DFT results

1. Ti6ZnSn (P4/mmm), +1.5% biaxial strain in the (001) plane, other dimensions held: GGA-PBEsol mean density of states in a window of roughly ±0.2 eV centred on E_F 1.092 states/eV per atom, strain energy E_s 5.193 meV atom⁻¹, average in-plane stress (tensile positive) 3.802 GPa
2. MnInF6 (R-3m): GGA-PBEsol mean density of states in a window of roughly ±0.2 eV centred on E_F 0.162 states/eV per atom, spin polarization around the Fermi energy -10.25 %, highest spin magnetic moment among all atomic sites 2.314 μ_B
3. CoNiSn2 (P2_1/m): HSE mean density of states in a window of roughly ±0.2 eV centred on E_F 0.329 states/eV per atom
4. ScCu2Co (P4/mmm), on the lattice of ScIr2Co: DFT-LDA mean density of states in a window of roughly ±0.2 eV centred on E_F 0.328 states/eV per atom, Fermi-surface average of v_F 3.817 10⁵ m/s, highest spin magnetic moment among all atomic sites 0.000 μ_B
5. Zr3TaC2N2 (R-3m), +1% biaxial strain in the (0001) plane: r²SCAN mean density of states in a window of roughly ±0.2 eV centred on E_F 0.292 states/eV per atom, strain energy E_s 3.850 meV atom⁻¹, average in-plane stress (tensile positive) 5.164 GPa
6. Ru5Co3 (Im-3m): AM05 mean density of states in a window of roughly ±0.2 eV centred on E_F 1.863 states/eV per atom, spin polarization around the Fermi energy -34.11 %, highest spin magnetic moment among all atomic sites 1.140 μ_B
7. MoRhCo (P21/m): r²SCAN mean density of states in a window of roughly ±0.2 eV centred on E_F 0.938 states/eV per atom
8. Sn2Pb7Si (Cm): r²SCAN mean density of states in a window of roughly ±0.2 eV centred on E_F 0.200 states/eV per atom